DFT results

r2SCAN run on monoclinic HfO₂ in P2₁/c, no. 14 finished: mass per unit volume = 10.10 g/cm^3, E_hull (compound itself excluded from the hull) = -389 meV/atom, E_coh per atom = 7.82 eV per atom [experimental value: density = 10.108 g/cm³ (monoclinic, baddeleyite type, 298 K, X-ray density), cohesive energy = 7.81 eV per atom (monoclinic, atomization enthalpy at 298 K, thermochemical cycle)]
r²SCAN+rVV10 run on monoclinic CsFO₂Te in Cm, no. 8 finished: mass per unit volume = 5.09 g/cm^3, E_hull (compound itself excluded from the hull) = 61 meV/atom, E_coh per atom = 3.78 eV per atom
r²SCAN+rVV10 run on cubic LaSeTeTl in F4̄3m, no. 216 finished: mass per unit volume = 6.67 g/cm^3, E_coh per atom = 4.42 eV per atom
r²SCAN+U run on tetragonal barium copper oxide (Ba₂CuO₃) in P4₂/mmc, no. 131 finished: mass per unit volume = 6.25 g/cm^3, E_hull (compound itself excluded from the hull) = 15 meV/atom
r²SCAN+rVV10 run on GaAlSb2 in I-42d finished: mass per unit volume = 4.90 g/cm^3, E_hull (compound itself excluded from the hull) = 3 meV/atom, E_coh per atom = 3.31 eV per atom
r2SCAN run on orthorhombic FeOPrS₂ in Pbcm, no. 57 finished: mass per unit volume = 5.07 g/cm^3, E_hull (compound itself excluded from the hull) = 73 meV/atom
r2SCAN run on KPtBi in P21/m finished: mass per unit volume = 8.16 g/cm^3, E_hull (compound itself excluded from the hull) = -18 meV/atom, E_coh per atom = 3.36 eV per atom, density of states at the Fermi level = 0.336 per eV per atom
r2SCAN run on tetragonal FeGe₇Mn₈N₁₆ in P4̄, no. 81 finished: mass per unit volume = 5.48 g/cm^3, E_hull (compound itself excluded from the hull) = 19 meV/atom, E_coh per atom = 4.58 eV per atom, density of states at the Fermi level = 0.06 per eV per atom
r2SCAN run on NiAs-type PV in P6₃/mmc, no. 194 finished: mass per unit volume = 4.86 g/cm^3, E_hull (compound itself excluded from the hull) = -65 meV/atom, E_coh per atom = 4.95 eV per atom, density of states at the Fermi level = 0.38 per eV per atom [experimental value: density = 4.7 g/cm³ (hexagonal)]
r2SCAN run on hexagonal YNiCu₄ intermetallic in P6̄m2, no. 187 finished: mass per unit volume = 7.83 g/cm^3, E_hull (compound itself excluded from the hull) = -5 meV/atom, E_coh per atom = 4.28 eV per atom, density of states at the Fermi level = 0.53 per eV per atom
r2SCAN run on monoclinic strontium uranium oxide (Sr₃UO₆) in P2₁/c, no. 14 finished: mass per unit volume = 6.13 g/cm^3, E_hull (compound itself excluded from the hull) = 6 meV/atom, E_coh per atom = 6.14 eV per atom
r²SCAN+rVV10 run on tetragonal AlAu₃CuGa₃Te₈ in P4̄, no. 81 finished: mass per unit volume = 6.87 g/cm^3, E_coh per atom = 3.29 eV per atom